Calculated properties

ErCrO3 in Pnma, (121) surface by r2SCAN+U+rVV10 (remark: about 0.4 eV less on a face of like energy; 4f levels left out) -> EA (semi-local DFT) 3.02 eV, E_vac − E_VBM (semilocal DFT) 6.04 eV
pyroxene SrMnGe₂O₆, (1 1 0)-oriented surface by r2SCAN+U+rVV10 -> EA (semi-local DFT) 3.68 eV, E_vac − E_VBM (semilocal DFT) 5.57 eV
tetragonal Sc₃Si₆N₁₁ in P4bm, (1 1 0)-oriented surface by r2SCAN+rVV10 (remark: the crystal distorts in a learned potential) -> EA (semi-local DFT) 1.63 eV, E_vac − E_VBM (semilocal DFT) 4.36 eV
rhombohedral AlSiTe in R-3m, (0001)-oriented surface by r2SCAN+rVV10 -> EA (semi-local DFT) 3.48 eV, E_vac − E_VBM (semilocal DFT) 4.61 eV
monoclinic NaPb₂IO₆ in P2₁/c, (1 0 0)-oriented surface by r2SCAN+rVV10 -> EA (semi-local DFT) 1.54 eV, E_vac − E_VBM (semilocal DFT) 5.07 eV
paraelectric SrBi₂Ta₂O₉ in I4/mmm, (1 0 1)-oriented surface by r2SCAN+rVV10 (remark: from the mean of two faces 1.4 eV apart; about 0.9 eV more on a face of like energy; the crystal distorts in a learned potential) -> EA (semi-local DFT) 2.97 eV, E_vac − E_VBM (semilocal DFT) 5.67 eV [observed: SrBi2Ta2O9 (Cmc21): electron affinity = 3.4 eV (film, XPS)]
K2Pb2O3 in I213, (310) surface by r2SCAN+rVV10 (remark: from the mean of two faces 0.3 eV apart; about 1.1 eV more on a face of like energy) -> EA (semi-local DFT) 1.23 eV, E_vac − E_VBM (semilocal DFT) 3.11 eV
triclinic BaSb₂F₁₂ in P-1, (0 0 1)-oriented surface by r2SCAN+rVV10 -> EA (semi-local DFT) 5.23 eV, E_vac − E_VBM (semilocal DFT) 11.28 eV
cubic BaZrO₃ in Pm-3m, (1 0 0)-oriented surface by r2SCAN (remark: from the mean of two faces 1.6 eV apart) -> EA (semi-local DFT) 1.09 eV, E_vac − E_VBM (semilocal DFT) 4.81 eV
orthorhombic GdO(NO₂) in Cmme, (0 0 1)-oriented surface by r2SCAN+rVV10 (remark: the crystal distorts in a learned potential) -> EA (semi-local DFT) 5.38 eV, E_vac − E_VBM (semilocal DFT) 7.62 eV
monoclinic Cu₂ZnSiSe₃S in Cm, (0 0 1)-oriented surface by r2SCAN+rVV10 (remark: about 0.6 eV more on a face of like energy) -> EA (semi-local DFT) 3.55 eV, E_vac − E_VBM (semilocal DFT) 4.71 eV
rhombohedral Sr₂O(CN₂) in R-3m, (10-14)-oriented surface by r2SCAN+rVV10 -> EA (semi-local DFT) 0.31 eV, E_vac − E_VBM (semilocal DFT) 4.31 eV
orthorhombic FeSb₃O₇ in C222₁, (1 1 0)-oriented surface by r2SCAN+rVV10 (remark: a learned potential puts a cut that couldn't be used 0.07 J/m² lower; the crystal distorts in a learned potential) -> EA (semi-local DFT) 4.76 eV, E_vac − E_VBM (semilocal DFT) 4.91 eV
tetragonal BaAl₂Te₄ in P4/nbm, (1 0 0)-oriented surface by r2SCAN+rVV10 -> EA (semi-local DFT) 3.76 eV, E_vac − E_VBM (semilocal DFT) 5.56 eV
orthorhombic BaLu₂Te₄ in Pnma, (1 0 0)-oriented surface by r2SCAN+rVV10 -> EA (semi-local DFT) 3.13 eV, E_vac − E_VBM (semilocal DFT) 4.12 eV
inverse perovskite Ba₃SiO, (1 0 0)-oriented surface by r2SCAN+rVV10 -> EA (semi-local DFT) 1.36 eV, E_vac − E_VBM (semilocal DFT) 1.78 eV